Ge(100)-(2×1), with one OH and one H on each dimer, and every OH on the same side of the row, surface Ge atom (bonded to H and 2 Ge, and to N of the adsorbate; 1.7 Å below the adsorbate-free surface's top heavy atom) beside reacted NF3 (split into F2N (on Ge) and F (on Ge)), coverage 0.78 per nm² by HSE06 ΔSCF on r²SCAN+rVV10 geometries (remark: a 3p hole stands in for the 3d one; other products may be lower) → Ge 3d5/2 core-level binding energy (CLBE, from the surface's pre-adsorption vacuum level, aligned to one measured peak) 34.78 eV, Ge 3d5/2 CLS relative to the substrate component 0.82 eV
dimerized Si(100) (2×1) with a monolayer of F, one on each dimer atom, C atom (in C2H6N; bonded to 3 H and N; one of 2 alike) of reacted Ti(NMe2)4 (split into C6H18FN3Ti (with F from the slab, with no bond to the surface) and C2H6N (on Si)), adsorbate coverage of 0.85 per nm² by r²SCAN ΔSCF on r²SCAN+rVV10 geometries (remark: its lab check passed, but had no case like this; other products may be lower) → C 1s core-level binding energy (CLBE, from the surface's pre-adsorption vacuum level, aligned to one measured peak) 291.19 eV